DFT results

DFT (LDA) run on ZrTa3C4 [Pm-3m] finished: density of states N(E) averaged over approximately EF ± 0.4 eV = 0.308 states/eV per atom
DFT-PBEsol run on HfVPd2Ni4Ge4 [I4mm] finished: density of states N(E) averaged over approximately EF ± 0.4 eV = 0.846 states/eV per atom, HfPdNi2Ge2–VPdNi2Ge2 mixing energy (P4mm endmembers as reference) = 8.703 meV atom⁻¹
DFT-PBE run on TiNbCN [P4/mmm], neutral missing Nb atom (v_Nb), 32-atom host supercell finished: density of states N(E) averaged over approximately EF ± 0.4 eV = 0.377 states/eV per atom
LAK run on Li3Ag [Fm-3m] finished: density of states N(E) averaged over approximately EF ± 0.4 eV = 0.338 states/eV per atom
DFT-PBEsol run on CSi3 [R3m] (remark: doubtful) finished: density of states N(E) averaged over approximately EF ± 0.4 eV = 0.207 states/eV per atom
DFT-r2SCAN run on HfTi2NbSi8 [Pm], neutral Si vacancy (site 1 of 8), 24-atom cell finished: density of states N(E) averaged over approximately EF ± 0.4 eV = 0.254 states/eV per atom
PBE+D3 run on BaIn4 [I4/mmm], neutral In interstitial (In_i), 25-atom host supercell finished: density of states N(E) averaged over approximately EF ± 0.4 eV = 0.358 states/eV per atom
DFT (LDA) run on yttrium tetraboride [P4/mbm], C atom occupying a B lattice site (C_B) (site 2 of 3), on 1 of 32 sublattice sites finished: density of states N(E) averaged over approximately EF ± 0.4 eV = 0.114 states/eV per atom
DFT-PBEsol run on ordered In0.5Ga0.5Sb0.5As0.5 [R3m] finished: density of states N(E) averaged over approximately EF ± 0.4 eV = 0.112 states/eV per atom
r2SCAN+SOC run on Ti2MoSi6 [C222] finished: density of states N(E) averaged over approximately EF ± 0.4 eV = 0.289 states/eV per atom
DFT-PBE run on CdO [P42/mmc] finished: density of states N(E) averaged over approximately EF ± 0.4 eV = 0.110 states/eV per atom
DFT-PBE run on Hf2CoPt3Si4 [Cm] finished: density of states N(E) averaged over approximately EF ± 0.4 eV = 0.517 states/eV per atom
r2SCAN+D3(BJ)-ATM run on Hf3Zr4N7 [P-1], F atom occupying a N lattice site (F_N) (next to 6 Zr), on 1 of 14 sublattice sites finished: density of states N(E) averaged over approximately EF ± 0.4 eV = 0.310 states/eV per atom
PBE+D3(BJ) run on NbMoS3Se [P3m1], Br atom occupying a S lattice site (Br_S) (site 3 of 3), on 1 of 12 sublattice sites finished: density of states N(E) averaged over approximately EF ± 0.4 eV = 0.282 states/eV per atom
DFT-PBEsol run on Ti3Al5 [Pmmm], Sn atom occupying an Al lattice site (Sn_Al) (site 1 of 4), on 1 of 20 sublattice sites finished: density of states N(E) averaged over approximately EF ± 0.4 eV = 0.590 states/eV per atom
DFT-PBE run on TaSiC2 [P6_3mc], In atom occupying a Ta lattice site (In_Ta), on 1 of 8 sublattice sites finished: density of states N(E) averaged over approximately EF ± 0.4 eV = 0.328 states/eV per atom
DFT (LDA) run on PtPdCo2Si4 [Pm] finished: density of states N(E) averaged over approximately EF ± 0.4 eV = 0.288 states/eV per atom
DFT-r2SCAN run on Si4Ge3C [P-43m], As atom occupying a Ge lattice site (As_Ge), on 1 of 24 sublattice sites finished: density of states N(E) averaged over approximately EF ± 0.4 eV = 0.078 states/eV per atom
rVV10 run on Sr2TiTaO6 [P4/mmm] finished: density of states N(E) averaged over approximately EF ± 0.4 eV = 0.213 states/eV per atom
DFT-PBEsol run on In4GaSb5 [Cm], Zn substituting for In (site 3 of 4), 1 in 12 (remark: doubtful) finished: density of states N(E) averaged over approximately EF ± 0.4 eV = 0.139 states/eV per atom
r2SCAN+SOC run on ordered SnS1.25Te0.5Se0.25 [Cm] finished: density of states N(E) averaged over approximately EF ± 0.4 eV = 0.112 states/eV per atom
DFT-PBEsol run on ordered Hf1.5Ti1.5N2 [R32], neutral N interstitial (N_i), 40-atom host supercell finished: density of states N(E) averaged over approximately EF ± 0.4 eV = 0.406 states/eV per atom
SCAN run on ordered W0.5Mo0.5HfSe4 [Pmm2] finished: density of states N(E) averaged over approximately EF ± 0.4 eV = 0.463 states/eV per atom
DFT-PBEsol run on LiMg7 [P-6m2], Si substituting for Mg (site 1 of 4), 1 in 28 finished: density of states N(E) averaged over approximately EF ± 0.4 eV = 0.402 states/eV per atom